First-principles data

Within r2SCAN, BaRh$_{2}$Al$_{5}$ (Immm) is found to have a L* of 78, an a* (CIELAB colour) of 2, a b* coordinate in CIELAB colour space of 12 and a C* of 12.
CaZr4Ir5 (P4/mmm) was studied in r2SCAN, where its L* equals 70, its a* (CIELAB colour) equals 9, its b* coordinate in CIELAB colour space equals 4 and its C* equals 9.
Sc$_{5}$TiRu$_{6}$ (Immm) was studied in r2SCAN, where its L* equals 72, its a* (CIELAB colour) equals -2, its b* coordinate in CIELAB colour space equals -3 and its C* equals 4.
TiNbAl (P6$_{3}$/mmc) was studied in r2SCAN, where its L* equals 79, its a* (CIELAB colour) equals 2, its b* coordinate in CIELAB colour space equals 1 and its C* equals 2.
MgZr$_{2}$TiN (P4/mmm) was studied in r2SCAN, where its L* equals 76, its a* (CIELAB colour) equals -1, its b* coordinate in CIELAB colour space equals -1 and its C* equals 1.
ordered VW$_{0.5}$Mo$_{0.5}$ (P4/mmm) was studied in r2SCAN, where its L* equals 81, its a* (CIELAB colour) equals -1, its b* coordinate in CIELAB colour space equals 1 and its C* equals 1.
SrNiPt (P6$_{3}$/mmc) was studied in r2SCAN, where its L* equals 74, its a* (CIELAB colour) equals 1, its b* coordinate in CIELAB colour space equals -2 and its C* equals 2.
Within r2SCAN, LiCaGe (Pnma) is found to have a L* of 61, an a* (CIELAB colour) of 8, a b* coordinate in CIELAB colour space of -17 and a C* of 18.